compound, space group, theory, resistivity times mean free path along worst axis [×10⁻¹⁶ Ω m²]
La2Zn4InAl3, "P-4m2, tetragonal", DFT-r2SCAN, 25.2